Simulation summary

Within transition-state theory on rev-vdW-DF2//r2SCAN+rVV10, the reaction Mo(PhEt)2 → C16H19Mo* + H* (by C-H scission; Mo(PhEt)2 = bis(ethylbenzene)molybdenum) at a full inhibitor layer of pyridine (bound by pyridine → C5H4N* + ½ H2; 4.6 per nm²) on clean (110) facet of Mo (at a gas pressure of 10 Pa, in a 1.54 nm² simulation cell) (remark: not checked against measurements; with estimated vibrations) is found to have an Arrhenius activation energy of the surface reaction starting from the adsorbed state at 250 °C of 1.65 eV, a log10 of the surface reaction rate constant relative to the adsorbed state, k in s⁻¹, T = 250 °C of -3.5 and a log10 of the back-reaction rate constant in s⁻¹ at 250 °C of 8.3.
the splitting of AgBr(g) into atomic silver and atomic bromine was studied in B2GP-PLYP-D3(BJ)//ωB97X-D3(BJ) (remark: not checked against measurements; includes a large, rough spin-orbit shift), where its dissociation energy at 0 K equals 2.74 eV.
Within transition-state theory on optB88-vdW//r2SCAN+rVV10, the reaction HfCl4 → HfCl3* + Cl* at a full inhibitor layer of 1,2,4-triazole (bound by triazole → C2H2N3* + ½ H2; 5.4 per nm²), less one molecule per cell, on clean (111) facet of Cu (at a gas pressure of 10 Pa, in a 1.48 nm² simulation cell) (remark: not checked against measurements; the inhibitors move aside, over an unknown barrier; with estimated vibrations) is found to have an Arrhenius activation energy of the surface reaction starting from the adsorbed state at 250 °C of 0.22 eV, a log10 of the surface reaction rate constant relative to the adsorbed state, k in s⁻¹, T = 250 °C of 11.0, a log10 of the back-reaction rate constant in s⁻¹ at 250 °C of 11.5 and a log10 of the site-normalised forward rate (s⁻¹) at 250 °C, reverse step neglected of 4.1.
Within harmonic transition-state theory on optB88-vdW//rev-vdW-DF2, the reaction AlH2(EtCp)* → AlH2* + (EtCp)* on Al/Ir-terminated IrAl(110) (remark: the same calculation in rev-vdW-DF2 missed its lab check on barriers; a bond is so stretched that an adsorbate may be little more than its pieces; the path may rise further; only an estimate, as no saddle converged) is found to have a log10 kb (s⁻¹ per site, unit coverages) at 300 °C of 7.7.
an isolated pair of neutral Co and Tc atoms (lowest electronic state found, positive if the Tc end is positive) was studied in scalar-relativistic r2SCAN, where its μ(R = 1.2 Å) equals 0.92 D, its μ(R = 1.3 Å) equals 1.11 D, its μ(R = 1.4 Å) equals 1.14 D, its μ(R = 1.5 Å) equals 1.66 D, its μ(R = 1.6 Å) equals 1.41 D and its μ(R = 1.8 Å) equals 0.90 D.
Within optB88-vdW//r2SCAN+rVV10, the reaction WF6 → WF5* + F* at a full inhibitor layer of acetylacetone (enol) (bound by Hacac + NH2* → C5H7O2* + NH3; 3.4 per nm²) on amorphous Si3N4 with surface densities of 4.3 NH2 and 4.3 NH per nm² (slab cell with a surface area of 1.16 nm²) (remark: not checked against measurements; from a constrained structure, not a true saddle; its edge-sharing tetrahedra may be unusually reactive; one patch of a glass that a learned potential made; the slab has a lower form) is found to have a transition-state energy referenced to the reactants at infinite separation of 1.14 eV, an activation barrier relative to the adsorbed state of 1.59 eV and a ΔE‡ shift of the TS level by the inhibitor (inhibited − uninhibited, best site on each) of 1.61 eV.
the reaction of H3O⁺(aq) with the Sc2O3 model cluster ScF2(H2O)-OSc(OH)2(H2O) that hydrolyzes the Sc–O bond (microsolvated by 3 additional H2O, c(etchant) = 1 mol/L, bond hydrolysis) was studied in PBE0-D3(BJ)/SMD//B3LYP-D4 (remark: this method missed its lab check; includes the metal's uptake of water; the metal may hold too few waters; forms with a further bridge, which can be much lower, were left out), where its relative Gibbs energy of the pre-reactive complex (25 °C, separated reactants as zero) equals -86.9 kJ/mol, its G(TS) − ΣG(isolated reactants) for Sc–O bond cleavage at 25 °C equals -42.3 kJ/mol and its Gibbs energy ΔG of the post-reactive complex relative to the reactants at infinite separation (25 °C) equals -77.9 kJ/mol.
surface decomposition of (CH3)3CNH* to (CH3)3CN* + H* on the Si termination of Mo5Si3(110) was studied in harmonic transition-state theory on optB88-vdW//rev-vdW-DF2 (remark: the same calculation in rev-vdW-DF2 missed its lab check on barriers), where its decadic logarithm of the forward rate coefficient in s⁻¹ at 200 °C equals 1.8, its decadic logarithm of the forward rate coefficient in s⁻¹ at 300 °C equals 3.8, its decadic logarithm of the forward rate coefficient in s⁻¹ at 400 °C equals 5.2 and its log10 kb (s⁻¹ per site, unit coverages) at 300 °C equals 0.1.
the gas-phase reaction Sb(OEt)3 + NH3 → Sb(NH2)(OEt)2 + EtOH was studied in r2SCAN-D4//PBE0-D3(BJ) (remark: not checked against measurements), where its reaction enthalpy ΔHr at T = 298 K equals 36.0 kJ/mol.
Al-substituted rutile TiO2 (8-f.u. supercell, 2 Al_Ti, 1 oxygen vacancy) (lowest arrangement found, (101) film strained 50% of the way to the lattice of SnO2, space group P1) was studied in DFT-PBEsol (remark: not checked against measurements), where its strain energy E_strain relative to the zero-stress cell equals 41.5 meV per formula unit, its average in-plane stress (tensile positive) equals 7.3 GPa, its imposed in-plane lattice strain via the basal cell edge (+ = tensile) equals 2.43 % and its strain applied to the film plane via the c lattice parameter (tension positive) equals 4.48 %.
An O atom (bonded to 2 In and 2 Ga; 3.69 Å from the defect) at an O vacancy (charge +2; the missing O was bonded to 3 In and 1 Zn; nearest metals Zn at 2.1 Å, In at 2.4 Å, In at 2.7 Å, In at 2.8 Å and Ga at 3.2 Å) in amorphous In-Ga-Zn oxide (In:Ga:Zn = 4:1:1) was studied in HSE06 on r2SCAN geometries (remark: such values missed their lab check; a learned potential made the glass; includes a lasting rearrangement of the glass), where its electric quadrupole coupling constant C_Q of the O-17 nucleus equals 3.61 MHz.
CHC adsorbed on Ru(10-11) was studied in RPBE//rev-vdW-DF2 (remark: the same calculation in rev-vdW-DF2 missed its lab check), where its formation energy (reference species: CH4(g), H2(g)) equals 2.25 eV.
Within CCSD(T)//ωB97X-D3(BJ), the gas-phase dissociative ionization e⁻ + Me2S2 → SMe⁺ + SMe + 2 e⁻ (parent molecule: dimethyl disulfide) (remark: not checked against measurements) is found to have a thermochemical threshold at 0 K of 11.91 eV.
Within harmonic transition-state theory on rev-vdW-DF2, CCCC* → 2 C2* on Al-terminated Al3Ta(110) (remark: this method missed its lab check on barriers; a lower minimum than the products' lies just after the saddle) is found to have a log10 kb (s⁻¹ per site, unit coverages) at 300 °C of 9.6.
Within RPBE//rev-vdW-DF2, atomic I adsorbed on Si-terminated CoSi2(111) precovered with 6.3 I per nm² (lateral cell area: 1.12 nm²) (remark: the same calculation in rev-vdW-DF2 missed its lab check on clean surfaces) is found to have an Ead (negative = bound) of -0.88 eV and a ΔΔE_ads vs. clean surface (positive = weaker binding) of 1.09 eV.
Within r2SCAN with spin–orbit coupling + Boltzmann transport with a constant relaxation time, α-ZrSb2 (r²SCAN geometry, c < a < b setting) (remark: the same calculation in r2SCAN missed its lab check on Hall coefficients for a constant mean free path; the mean Hall coefficient's sign depends on the scattering that is assumed; so anisotropic that a polycrystal's value can lie far from the mean) is found to have an initial slope dρ_H/dB of the ordinary Hall resistivity for B ∥ a at 295 K (negative if electron-like) of -30.5 ×10⁻¹⁰ m³/C, a normal Hall coefficient at 295 K (low field along b, negative for n-type conduction) of -16.5 ×10⁻¹⁰ m³/C, a weak-field ordinary Hall constant at 295 K for a c-axis field (positive if hole-like) of -66.9 ×10⁻¹⁰ m³/C and an ordinary ⟨RH⟩ (295 K, B → 0, orientation average) of -38.0 ×10⁻¹⁰ m³/C.